Calculated properties

Formula & Case & Theory & Remark & ΔE$_{uptake}$ of the ligand [eV] \\
\hline
fluorinated ($\bar{1}$11) surface of monoclinic ZrO$_{2}$ with 18.0 F atoms per nm² & reaction Zr(NH2)* + F* + NH3(g) → Zr(NH2)2* + HF(g) at a top Zr atom (originally bonded to 6 F; already out on the surface, 6.4 Å from its lattice site), 1.33 nm² supercell with the surface rebuilt & HSE06-D3(BJ)//r²SCAN+rVV10 & not checked against measurements; a state may be metastable; includes a rearrangement of the surface; the surface has many rebuilt forms, and lower ones may exist; the surface is metastable, as it has a lower form & 0.77 \\
hexacoordinate site on the (01$\bar{1}$2) face of GaF$_{3}$ & reaction Ga(C2H5)* + F* + Zn(C2H5)2(g) → Ga(C2H5)2* + ZnF(C2H5)(g) at a top Ga atom (originally bonded to 6 F), 2.01 nm² surface cell & rev-vdW-DF2//r²SCAN+rVV10 & not checked against measurements; a state may be metastable & 0.93 \\